DFT results

crystal & case & theory & remark & result \\
\hline
single gas-phase pair of neutral Cs and La atoms & lowest electronic state found, the interaction energy over the bare nuclei's repulsion & scalar-relativistic r2SCAN & not checked against measurements; r2SCAN's free La atom has a configuration that isn't the lowest in CCSD(T) & ratio of the interatomic potential to the unscreened nuclear Coulomb repulsion at 1.2 Å 0.00455; ratio of the interatomic potential to the unscreened nuclear Coulomb repulsion at 1.3 Å 0.00356; ratio of the interatomic potential to the unscreened nuclear Coulomb repulsion at 1.4 Å 0.00278; ratio of the interatomic potential to the unscreened nuclear Coulomb repulsion at 1.5 Å 0.00215; ratio of the interatomic potential to the unscreened nuclear Coulomb repulsion at 1.6 Å 0.00164; ratio of the interatomic potential to the unscreened nuclear Coulomb repulsion at 1.8 Å 0.000941 \\
pair of neutral K atoms in vacuum & lowest electronic state found, the interaction energy over the bare nuclei's repulsion & scalar-relativistic r2SCAN & not checked against measurements & ratio of the interatomic potential to the unscreened nuclear Coulomb repulsion at 0.5 Å 0.0810; ratio of the interatomic potential to the unscreened nuclear Coulomb repulsion at 0.6 Å 0.0596; ratio of the interatomic potential to the unscreened nuclear Coulomb repulsion at 0.7 Å 0.0455; ratio of the interatomic potential to the unscreened nuclear Coulomb repulsion at 0.8 Å 0.0336; ratio of the interatomic potential to the unscreened nuclear Coulomb repulsion at 0.9 Å 0.0245; ratio of the interatomic potential to the unscreened nuclear Coulomb repulsion at 1 Å 0.0185 \\
an isolated pair of neutral Sr atoms & lowest electronic state found, the interaction energy over the bare nuclei's repulsion & scalar-relativistic r2SCAN & not checked against measurements & ratio of the interatomic potential to the unscreened nuclear Coulomb repulsion at 0.7 Å 0.0244; ratio of the interatomic potential to the unscreened nuclear Coulomb repulsion at 0.8 Å 0.0177; ratio of the interatomic potential to the unscreened nuclear Coulomb repulsion at 0.9 Å 0.0132; ratio of the interatomic potential to the unscreened nuclear Coulomb repulsion at 1 Å 0.00995; ratio of the interatomic potential to the unscreened nuclear Coulomb repulsion at 1.1 Å 0.00756; ratio of the interatomic potential to the unscreened nuclear Coulomb repulsion at 1.2 Å 0.00575 \\
single gas-phase pair of neutral Cl and Zr atoms & lowest electronic state found, the interaction energy over the bare nuclei's repulsion & scalar-relativistic r2SCAN & not checked against measurements & ratio of the interatomic potential to the unscreened nuclear Coulomb repulsion at 0.25 Å 0.191; ratio of the interatomic potential to the unscreened nuclear Coulomb repulsion at 0.3 Å 0.150; ratio of the interatomic potential to the unscreened nuclear Coulomb repulsion at 0.35 Å 0.122; ratio of the interatomic potential to the unscreened nuclear Coulomb repulsion at 0.4 Å 0.0997; ratio of the interatomic potential to the unscreened nuclear Coulomb repulsion at 0.45 Å 0.0798; ratio of the interatomic potential to the unscreened nuclear Coulomb repulsion at 0.5 Å 0.0646 \\
an isolated pair of neutral Kr and Lu atoms & lowest electronic state found, the interaction energy over the bare nuclei's repulsion & scalar-relativistic r2SCAN & not checked against measurements & ratio of the interatomic potential to the unscreened nuclear Coulomb repulsion at 0.35 Å 0.0833; ratio of the interatomic potential to the unscreened nuclear Coulomb repulsion at 0.4 Å 0.0648; ratio of the interatomic potential to the unscreened nuclear Coulomb repulsion at 0.45 Å 0.0513; ratio of the interatomic potential to the unscreened nuclear Coulomb repulsion at 0.5 Å 0.0411; ratio of the interatomic potential to the unscreened nuclear Coulomb repulsion at 0.6 Å 0.0259; ratio of the interatomic potential to the unscreened nuclear Coulomb repulsion at 0.7 Å 0.0169 \\
single gas-phase pair of neutral He and Si atoms & lowest electronic state found, the interaction energy over the bare nuclei's repulsion & scalar-relativistic r2SCAN & not checked against measurements & ratio of the interatomic potential to the unscreened nuclear Coulomb repulsion at 0.6 Å 0.0989; ratio of the interatomic potential to the unscreened nuclear Coulomb repulsion at 0.7 Å 0.0685; ratio of the interatomic potential to the unscreened nuclear Coulomb repulsion at 0.8 Å 0.0468; ratio of the interatomic potential to the unscreened nuclear Coulomb repulsion at 0.9 Å 0.0318; ratio of the interatomic potential to the unscreened nuclear Coulomb repulsion at 1 Å 0.0217; ratio of the interatomic potential to the unscreened nuclear Coulomb repulsion at 1.1 Å 0.0150 \\
single gas-phase pair of neutral Ba and Hf atoms & lowest electronic state found, the interaction energy over the bare nuclei's repulsion & scalar-relativistic r2SCAN & not checked against measurements & ratio of the interatomic potential to the unscreened nuclear Coulomb repulsion at 0.9 Å 0.00742; ratio of the interatomic potential to the unscreened nuclear Coulomb repulsion at 1 Å 0.00528 \\
an isolated pair of neutral Zn and Sn atoms & lowest electronic state found, the interaction energy over the bare nuclei's repulsion & scalar-relativistic r2SCAN & not checked against measurements & ratio of the interatomic potential to the unscreened nuclear Coulomb repulsion at 1.3 Å 0.00254; ratio of the interatomic potential to the unscreened nuclear Coulomb repulsion at 1.4 Å 0.00175; ratio of the interatomic potential to the unscreened nuclear Coulomb repulsion at 1.5 Å 0.00121; ratio of the interatomic potential to the unscreened nuclear Coulomb repulsion at 1.6 Å 0.000822; ratio of the interatomic potential to the unscreened nuclear Coulomb repulsion at 1.8 Å 0.000344; ratio of the interatomic potential to the unscreened nuclear Coulomb repulsion at 2 Å 9.65e-05 \\